Computed values

formula & space group & case & functional & remark & result \\
\hline
rhombohedral fluorine & R-3m, No. 166 & at 4 GPa & SevenNet-0+D3(BJ) (machine-learned potential) & doubtful: it relaxed to a cell whose proportions differ from the given one's by over 8% & volume 13.1 Å³ per atom \\
orthorhombic TlPbI₂Br & Pmmm, No. 47 & - & DFT (PBEsol) & - & mean electron effective mass 0.56 electron masses \\